DFT results

Task: estimate the hybrid DFT (HSE06) result for a Ga vacancy near the interface of pseudomorphic Al0.5Ga0.5N on GaN(0001) (3.5 Å into the Al0.5Ga0.5N from interface 2, the N face, (000-1), of GaN against Al0.5Ga0.5N, at a site bonded to 4 N) (remark: one site in one model; the defect moves or rebonds away from this site; this method missed its lab check).
Answer: isotropic N-14 hyperfine coupling constant of the atom with the largest spin density, charge state +2 53.6 MHz

Task: estimate the DD-r2SCAN result for the Al_{Zr} defect in hafnium zirconium oxide (HfZrO₄) (Pc) (net spin 2 μB at charge +1 and 1 μB at charge 0) (remark: the same atoms are lower as another defect; the host itself traps this carrier about as well).
Answer: (0/1+) charge transition level above the VBM 0.95 eV and (0/1+) charge transition level below the CBM 5.39 eV

Q: What does HSE06 (partly with r2SCAN force constants) + T-matrix and Boltzmann transport give for interstitial Ni in 4H-SiC (P63mc) (4H polytype, charge +1, 1 unpaired electron, no free-carrier scattering, 1e20 defects/cm³, averaged over directions) (remark: the same calculation in r2SCAN missed its lab check on dopants that give free carriers; the defect's scattering is probably a little low; leaves out scattering by the defect's spin or reorientation; rough, as its electronic state depends on the k-points)?
A: The phonon thermal conductivity at 300 K including only the defect's force-constant perturbation and not its mass is 272 W/mK.

Task: estimate the DFT (r2SCAN) result for an O atom (bonded to 2 In and 1 Ga; 2.72 Å from the defect) at an O vacancy holding two H (charge +2; as one H on metal and a hydroxyl; the missing O was bonded to 2 In and 2 Ga; nearest metals Ga at 1.8 Å, Ga at 1.9 Å, In at 2.7 Å, In at 3.2 Å and Ga at 3.5 Å) in non-crystalline In-Ga oxide of metal composition In:Ga = 2:1 (remark: such values missed their lab check; a learned potential made the glass; includes a lasting rearrangement of the glass).
Answer: ¹⁷O quadrupolar coupling constant C_Q 5.29 MHz and asymmetry η_Q of the quadrupole coupling tensor 0.47

Task: estimate the RPBE result for vacancy-mediated diffusion of substitutional Si paired with a vacancy on the Ru sublattice along the Σ3 (111)[11̄0] symmetric tilt boundary of CsCl-type RuAl (remark: not checked against measurements; the defect's lowest form includes an antisite, and might come apart; a path might leave an antisite behind).
Answer: migration energy barrier in the [11̄0] direction 1.87 eV and migration energy barrier in the [112̄] direction 1.87 eV

Task: estimate the harmonic transition-state theory on r2SCAN+rVV10//rev-vdW-DF2 result for Ru(acac)2(CO)₂* → Ru(acac)(CO)₂* + acac* on Ru(0001) with 5.7 CO nm⁻² preadsorbed (1.59 nm² cell, acac: acetylacetonate) (remark: the same calculation in rev-vdW-DF2 missed its lab check on clean surfaces' barriers; a lower path may have been missed; any barrier to entering the layer is left out; DFT didn't follow the whole path; may be too fast, as any rise to the separated fragments isn't counted).
Answer: base-10 logarithm of the reaction probability per incident gas molecule at 300 °C, if not blocked by the layer 0.0

Q: What does rev-vdW-DF2 give for an ordered monolayer of the amine C4H11N (R-NH2 → RNH2*, R = butyl) on bare θ-TaN(0001), ending in Ta (5.38 molecules per nm², 2 per cell) (remark: this kind of calculation missed its lab check)?
A: The d_SAM (top uncoated-surface atom to top adsorbate atom, excl. H) is 6.9 Å.

Task: estimate the hybrid DFT (HSE06) result for the (Zn_{Al} + Zn_{Al}) complex in aluminum nitride (AlN) (charge +1, spin 3/2, about Cs symmetry, nucleus: Al with 4 N at 1.88 to 1.89 Å, 3.73 Å from the atom with the most spin, mean of 2 alike) (remark: rough, as it's sensitive to the k-mesh; the isotropic part lacks core polarization).
Answer: ²⁷Al Fermi contact coupling A_iso -6.55 MHz and b(²⁷Al) = (A_∥ − A_iso)/2 0.64 MHz

Q: What does harmonic transition-state theory on rev-vdW-DF2 give for the C54-TiSi₂(111) surface step SiH₂Cl₂(a) → SiH₂Cl(a) + Cl(a) (Si-terminated, 3.7 N(CH₃)₂/nm² preadsorbed) (1.36 nm² cell) (remark: this method missed its lab check on clean surfaces' barriers; the layer rearranges into a higher form than its reference, and a lower one may exist; any barrier to entering the layer is left out)?
A: The base-10 logarithm of the reaction probability per incident gas molecule at 300 °C, if not blocked by the layer is -10.0.

Q: What does LAK on r2SCAN geometries give for a Zn atom (bonded to 4 O; 3.85 Å from the defect) at an O vacancy holding two H (charge 0; as two H on metals; the missing O was bonded to 2 Ga and 1 Zn; nearest metals Ga at 1.8 Å, Ga at 2.1 Å, Zn at 2.1 Å, Ga at 3.5 Å and Zn at 3.7 Å) in non-crystalline Ga-Zn oxide of metal composition Ga:Zn = 1:1 (remark: such values missed their lab check; a learned potential made the glass)?
A: The ⁶⁷Zn quadrupole coupling constant (C_Q) is 22.0 MHz.

Task: estimate the r2SCAN+rVV10 result for one H2 molecule in amorphous Y2O3 (at one cell's bottleneck, in a ring of 3 Y and 3 O atoms, centred 1.81 Å from the nearest atom of the undisturbed glass, closest contact H to Y 2.10 Å, at the transition state) (remark: a learned potential made the glass; for the intact gas, which may also react with the glass).
Answer: net AIM charge on the molecule -0.04 e, molecular bond length d 0.757 Å, displacement of the most displaced atom of the amorphous host 0.28 Å and deformation energy of the glass 0.45 eV

Q: What does r2SCAN-D4/SMD//B3LYP-D4 with no outer waters give for the aqueous conversion of [Fe(C2H7O7P2)(H2O)5]⁺ (octahedral, quintet, ligand bound by 1 phosphoryl O, protonated at alcohol O and phosphoryl O ×3) to [Fe(C2H7O7P2)(H2O)4]⁺ (octahedral, quintet, ligand bound by 2 phosphoryl O, protonated at alcohol O and phosphoryl O ×3) (balanced by liquid water; ligand, in any protonation state: 1-hydroxyethane-1,1-diphosphonate) (remark: not checked against measurements)?
A: The standard free energy change ΔG° at 25 °C is -5.1 kJ/mol.